Computed values

DFT (r2SCAN) gives Sc substituting for Si at an a-type threading edge dislocation (TED) in hexagonal silicon carbide in P6_3mc (4H form, slip vector 1/3⟨11-20⟩ on (1-100), line sense along [0001], best core structure found by energy, defect repeat distance along the line 10.1 Å) (remark: this method missed its lab check in Si; may not be converged with the cell's size; a better reconstructed core would probably bind less) a defect–dislocation interaction energy at defect charge q = -1, with attraction counted as positive of 4.04 eV and a defect–dislocation interaction energy at defect charge q = 0, with attraction counted as positive of 4.58 eV.